DFT results

According to PET-OMAD-S (machine-learned potential), Ga2S2Te (space group I41md) has a V/N of 25.1 Å^3/atom.

According to r2SCAN meta-GGA, Ca2MgS3 (calcium magnesium sulfide) (space group P-3m1) has an electron effective mass m* of 0.45 m_e.

According to DFT (PBEsol), KIrF6 (space group R-3m) has a bulk modulus B_0 of 17 GPa.

At the optB88-vdW level, SnGe6Si (space group P3m1) (remark: without LO-TO splitting) shows a maximum zone-center phonon frequency (no LO-TO splitting) of 340 1/cm.

At the vdW-DF level, BaMgAsBr (space group P4/nmm) (+2% biaxial strain parallel to (110)) shows a computed E_g of 1.31 eV.

At the MACE-MPA-0 (machine-learned potential) level, Fe3PbSn2 intermetallic (space group P6/mmm) (remark: not the ground state) shows a V/N of 18.5 Å^3/atom.

At the HSE06 hybrid DFT level, WMo6 intermetallic (space group R-3m) shows a V/N of 15.5 Å^3/atom.

At the r2SCAN meta-GGA level, Sc2RuIr (space group Cmmm) shows a DOS within ~0.4 eV of E_F of 0.468 states/eV per atom.

According to DFT-LDA, CsNa2SbSe4 (space group I-42m) (remark: doubtful: it includes the strain energy of another functional's geometry) has an enthalpy of formation of -0.74 eV/atom.

According to HISS+SOC, Sc2AlN3 (scandium aluminum nitride) (space group Cmcm) has a computed E_g of 2.07 eV.

At the DFT (PBEsol) level, LaAgAuSi2 (lanthanum silver gold silicide) (space group F222) shows a DOS within ~0.4 eV of E_F of 0.256 states/eV per atom, a highest Gamma-point phonon wavenumber of the calculated cell of 424.5 1/cm and a mixing enthalpy with respect to I4/mmm LaAg2Si2 and I4/mmm LaAu2Si2 of -12.88 meV/atom.

According to r2SCAN meta-GGA, CsSrCO3F (space group P-6m2) (+1.5% biaxial strain in the (11-20) plane, other dimensions held) has a mean nearest-neighbour (NN) spacing of 1.896 Å, a min. C–1NN distance of 1.289 Å and a longest center-to-vertex distance in the C coordination polyhedron of 1.291 Å.